WTaC2 (P3m1, trigonal), -1.2% uniaxial strain along [1-100]
functional: r²SCAN
atomic volume: 13.3 Å³ per atom

LaFeSi (P4/nmm), at 15 GPa
functional: GGA-PBE
atomic volume: 17.1 Å³ per atom